formula & space group & case & method & remark & result \\
\hline
Sc₂Zr₂Cu & #139 & - & TM & - & density of states within about 0.2 eV of the Fermi energy 1.370 states/eV per atom \\
SrPtZn & #187 & - & r2SCAN+SOC & - & density of states within about 0.2 eV of the Fermi energy 0.388 states/eV per atom \\
TaNiGe & #189 & - & DFT-r2SCAN & - & density of states within about 0.2 eV of the Fermi energy 0.689 states/eV per atom \\
ZnGe & #36 & - & DFT-PBEsol & doubtful & density of states within about 0.2 eV of the Fermi energy 0.327 states/eV per atom \\
Hf₂GaC & #166 & uniaxial strain ∥ [112̄0]: +0.75% & DFT (LDA) & - & density of states within about 0.2 eV of the Fermi energy 0.292 states/eV per atom; average Fermi velocity 6.168 10⁵ m/s \\
Ta₃Ru & #71 & - & DFT-r2SCAN & - & density of states within about 0.2 eV of the Fermi energy 0.489 states/eV per atom; average Fermi velocity 5.338 10⁵ m/s; Drude ħω_p (rms average over x, y and z) 5.317 eV; direction-averaged ρλ 11.80 10⁻¹⁶ Ω m²; E − E(P4/mmm) 28.05 meV atom⁻¹ \\
Sb2B3P4As & R3m & - & TASK & - & density of states within about 0.2 eV of the Fermi energy 0.231 states/eV per atom \\
NiSe₂ (nickel diselenide) & #164 & -1.2% (0001) biaxial strain & HSE06+D3(BJ) & - & density of states within about 0.2 eV of the Fermi energy 0.333 states/eV per atom; average Fermi velocity 5.836 10⁵ m/s; strain energy per atom 3.291 meV atom⁻¹; average in-plane stress (σ_xx + σ_yy)/2 (tensile > 0) -2.661 GPa \\
ScV₂Al₄ & #139 & - & DFT-HSE06 & - & density of states within about 0.2 eV of the Fermi energy 0.316 states/eV per atom \\
SrMg2Zn2 & I4/mmm & - & MS-B86bl & - & density of states within about 0.2 eV of the Fermi energy 0.599 states/eV per atom \\
ZrAgGa₂ & #123 & at 1.5 GPa & r2SCAN+SOC & - & density of states within about 0.2 eV of the Fermi energy 0.328 states/eV per atom; average Fermi velocity 6.809 10⁵ m/s \\
MgV2S4 & C2/m & - & DFT-HSE06 & doubtful: a missing or small moment may come from starting with too little spin, or none & density of states within about 0.2 eV of the Fermi energy 0.212 states/eV per atom \\
RhAl₃ & #63 & constrained to the AgAl₃ lattice & DFT-HSE06 & - & density of states within about 0.2 eV of the Fermi energy 0.335 states/eV per atom \\
Y2Pt3PdSi2 & P3m1 & - & DFT-HSE06 & - & density of states within about 0.2 eV of the Fermi energy 0.343 states/eV per atom \\
NiAgAl₂ & #160 & - & DFT (LDA) & - & density of states within about 0.2 eV of the Fermi energy 0.432 states/eV per atom; average Fermi velocity 5.455 10⁵ m/s \\
alpha-Sn & Fd-3m & +2% biaxial strain in the (111) plane & mBEEF & - & density of states within about 0.2 eV of the Fermi energy 0.064 states/eV per atom; strain energy per atom 6.201 meV atom⁻¹; average in-plane stress (σ_xx + σ_yy)/2 (tensile > 0) 1.480 GPa \\